With the filling of voids (r2SCAN), we obtain for Si$_2$Te$_3$ (disilicon tritelluride) (C2/m) (element: Li) a lithium uptake in atoms per formula unit of 2.